Al7As2Sb5 (space group R3m), +1% uniaxial strain along [11-20]
functional: r2SCAN
lowest optical phonon at the zone centre (negative if imaginary): 33.20 cm⁻¹

AlNbO4 (space group P2/c)
functional: B3PW91
calculated smallest direct gap: 5.185 eV

ordered LiHgTe0.5Se0.5 (space group C2/m)
functional: PBEsol
remark: without LO-TO splitting
top optical phonon: 397 cm-1

RbAlBrCl5 (space group P1)
functional: r2SCAN
mean distance from Cl to its nearest neighbour: 2.169 Å

As4O5 (space group P21/m)
functional: rVV10
bulk modulus: 16 GPa

Na2LiAlI4 (space group I4/mmm)
functional: HISS+SOC
calculated band gap: 1.81 eV

Sc3Pt2Ga (space group P4/mmm)
functional: MACE-MPA-0 (machine-learned potential)
energy of formation: -1.03 eV/atom

ordered CuAlSTe0.5Se0.5 (space group P1)
functional: r2SCAN
static permittivity: 9.0

ordered TaMoS3.5Se0.5 (space group P3m1)
functional: rVV10
volume: 19.7 Å³/atom

tetragonal Heusler FeRh2Sb
functional: r2SCAN
remark: without LO-TO splitting
top optical phonon: 215 cm-1

TaTi5C3 (space group P31m)
functional: HSE06
lowest optical phonon at the zone centre (negative if imaginary): 165.1 cm⁻¹

Hf3SiO8 (space group P-43m)
functional: r2SCAN
lowest optical phonon at the zone centre (negative if imaginary): 84.87 cm⁻¹
mean electronic relative permittivity: 4.409
long-wavelength refractive index (mean over directions): 2.100
birefringence (extraordinary less ordinary index): 0.000

ZnTlAlSe3Te (space group P1), under biaxial strain of -1.5% in the (001) plane
functional: PET-MAD-S 1.6 (machine-learned potential)
energy relative to the unstrained cell: 2.482 meV/atom
mean in-plane stress, positive in tension: -0.960 GPa

ScSbGa2O6 (space group Pcc2)
functional: WC
remark: doubtful: it includes the strain energy of another functional's geometry
energy of formation: -2.07 eV/atom

CdHg3Zn2Se6 (space group P3m1)
functional: r2SCAN
density: 6.746 g/cm³
mean distance to the nearest neighbour: 2.560 Å
lattice constant a: 4.229 Å
lattice constant c: 20.96 Å
mean distance from the Se site to its 4 nearest neighbours: 2.603 Å

SrPb4Se5 (space group Immm)
functional: LDA
remark: doubtful: it includes the strain energy of another functional's geometry
energy of formation: -0.83 eV/atom

ScZn2SbSO5 (space group P1)
functional: PBEsol
mean electron mass: 0.29 m_e

Zr2Sn3S7Se3 (space group P3m1)
functional: MACE-MPA-0+D3(BJ) (machine-learned potential)
volume: 22.8 Å³/atom

BaCaOSe (space group P63mc)
functional: BEEF-vdW
energy of formation: -2.39 eV/atom

Ca2Cu2AsSb (space group Amm2)
functional: SCAN+rVV10
density of states within about 0.4 eV of the Fermi level: 0.234 states/eV per atom

SnPb5SiO8 (space group Imm2)
functional: r2SCAN
remark: doubtful: two programs disagree under PBEsol
hole mass (harmonic mean over directions): 1.726 m_e

HfAgSi (space group P-6m2)
functional: LDA
calculated band gap: 0.00 eV

InAl2As3 (space group Pmn21)
functional: LDA
mean electron mass: 0.07 m_e

Sr3GeO (space group Imma)
functional: r2SCAN
hole mass (harmonic mean over directions): 0.130 m_e